Computed values

1. BiMn4Ni4Sb3 (P-43m): r2SCAN meta-GGA volume 17.4 Å³/atom
2. CuPt-type AlInP2, at 4 GPa: DFT-LDA volume 21.5 Å³/atom
3. AgAuZn8 (P2/m), on the lattice of Ni8AgAu: HSE06 hybrid DFT density of states within about 0.2 eV of the Fermi level 0.201 states/eV per atom
4. AsOTa (P21/c): r2SCAN meta-GGA volume 15.5 Å³/atom
5. MgAuAl4 (C2/m): MACE-MPA-0 (machine-learned potential) volume 17.2 Å³/atom
6. CaY2F8 (C2/m): DFT (PBEsol) volume 15.5 Å³/atom
7. Cl4Fr2I2Mn (I4/mmm), +0.5% biaxial strain in the (001) plane: TASK largest spin moment on one atom 3.642 μB
8. Ag2SnBr6 (R-3), at 4 GPa: DD-RSH-CAM computed smallest direct gap 3.318 eV
9. OSr3Zn (Pm-3m): r2SCAN meta-GGA energy of formation -1.19 eV/atom
10. Ga2Pd3 (I4/mmm): r2SCAN meta-GGA density 10.46 g/cm³, mean distance to the nearest neighbour 2.573 Å, lattice constant a 3.090 Å, lattice constant c 15.25 Å, mean distance from the Ga site to its 8 nearest neighbours 2.620 Å
11. S5Te3Ti4 (P3m1), on the lattice of Sn4S5Te3: BEEF-vdW (remark: doubtful: it relaxed to a cell whose proportions differ from the given one's by over 8%) density of states within about 0.4 eV of the Fermi level 0.716 states/eV per atom
12. Cl2La2O3Pb2S (Pm): r2SCAN+rVV10 computed band gap 3.01 eV